First-principles data

PBEsol predicts that Mn$_{3}$Co$_{4}$Al in #65 (Cmmm site ordering, fraction of unlike pairs = 42%) has a calculated band gap of 0.00 eV.